Computed values

trigonal HfO8W2 (space group No. 164), +2% biaxial strain in the (0001) plane
functional: DFT-LDA
calculated band gap: 3.5 eV

orthorhombic FeIr3Ta2 (space group No. 65), on the lattice of V2FeIr3
functional: r2SCAN meta-GGA
mean distance to the nearest neighbour: 2.585 Å
mean distance from the Ta site to its 12 nearest neighbours: 2.699 Å

orthorhombic NbW (space group No. 65)
functional: DFT (PBEsol)
volume: 16 Å³ per atom

InAl4P4As (space group Imm2)
functional: GFN1-xTB (tight binding)
shear modulus (Hill average): 29.46 GPa
Young's modulus (Hill average): 77.32 GPa
Poisson's ratio (Hill average): 0.312
Vickers hardness (empirical estimate): 4.449 GPa
longitudinal speed of sound in a polycrystal: 5.889 km/s
transverse speed of sound in a polycrystal: 3.078 km/s

monoclinic BaHg4Sb2 (space group No. 12)
functional: N12
volume: 28 Å³ per atom

orthorhombic Ni6Pd2Ru (space group No. 71)
functional: DFT (PBEsol)
spin polarisation near the Fermi level: -26.32 %

trigonal Ge2Si7Sn3 (space group No. 156)
functional: r2SCAN meta-GGA
energy of formation: 0.1 eV per atom

hexagonal Li2NbSe4V (space group No. 187)
functional: PET-OMat-S (machine-learned potential)
energy of formation: -1.0 eV per atom

trigonal AuIn2Pd (space group No. 164)
functional: HSE06 hybrid DFT
remark: doubtful: it includes the strain energy of another functional's geometry
energy of formation: -0.4 eV per atom

CsNaPdSe2 (space group Imm2)
functional: TASK
mean electron mass: 0.85 electron masses

tetragonal Co4Pd3Pt (space group No. 139)
functional: DFT (PBEsol)
calculated band gap: 0.0 eV

rhombohedral KLaSeTe (space group No. 160)
functional: DFT (PBEsol)
energy of formation: -1.6 eV per atom

TiCoCuIr (space group F-43m)
functional: PET-OMat-S (machine-learned potential)
remark: doubtful: the cell is unstable against strain in DFT
elastic constant C11: 142.3 GPa
elastic constant C12: 217.6 GPa
elastic constant C44: 100.6 GPa

tetragonal AgCoTi6 (space group No. 139)
functional: HSE06 hybrid DFT
remark: without LO-TO splitting
top optical phonon: 293 cm⁻¹

tetragonal Al4P3Sb (space group No. 115)
functional: rSCAN
calculated band gap: 0.9 eV

orthorhombic Nb11W (space group No. 71), -0.75% uniaxial strain along [010]
functional: r2SCAN meta-GGA
volume: 18 Å³ per atom

SnGeO4 (space group Cm)
functional: r2SCAN meta-GGA
remark: doubtful: two programs disagree under PBEsol
hole mass (harmonic mean over directions): 8.456 m_e

monoclinic AgBi2F8 (space group No. 12), at 20 GPa
functional: r2SCAN meta-GGA
calculated band gap: 0.0 eV

SeO3 (space group Ama2)
functional: DFT-LDA
calculated smallest direct gap: 2.451 eV

tetragonal Al2MgSiZn (space group No. 107)
functional: TASK
density of states within about 0.2 eV of the Fermi level: 0.263 states/eV per atom

tetragonal AlMn2 (space group No. 139), +0.5% biaxial strain in the (110) plane
functional: optPBE-vdW
density of states within about 0.2 eV of the Fermi level: 0.966 states/eV per atom
mean Fermi velocity: 2.053 10⁵ m/s
energy relative to the unstrained cell: 0.669 meV/atom
mean in-plane stress, positive in tension: 1.964 GPa

monoclinic Ba3O6Ru (space group No. 12)
functional: GAM
density of states within about 0.2 eV of the Fermi level: 0.557 states/eV per atom
spin polarisation near the Fermi level: 99.97 %
largest spin moment on one atom: 1.408 μB

VPtAl (space group P63/mmc)
functional: MACE-MPA-0 (machine-learned potential)
shear modulus (Hill average): 35.94 GPa
Young's modulus (Hill average): 100.1 GPa
elastic constant C11: 257.1 GPa
elastic constant C12: 166.3 GPa
elastic constant C13: 81.61 GPa
elastic constant C33: 243.6 GPa

tetragonal GdGeSiZn2 (space group No. 129)
functional: DFT (PBEsol)
density: 7.303 g/cm³
mean distance to the nearest neighbour: 2.600 Å
lattice constant a: 4.010 Å
lattice constant c: 11.00 Å